crystal & symmetry & case & theory & remark & result \\
\hline
Pb$_{3}$Ni$_{2}$Co$_{2}$Sb$_{9}$ & Cm & - & PBE & - & net magnetization 0.00 μ_B/atom \\
CuPt-ordered Ga2PAs & R3m & +2.25% biaxial strain in the (0001) plane & RPBE & without LO-TO splitting & ω$_{max}$(Γ) 331 1/cm \\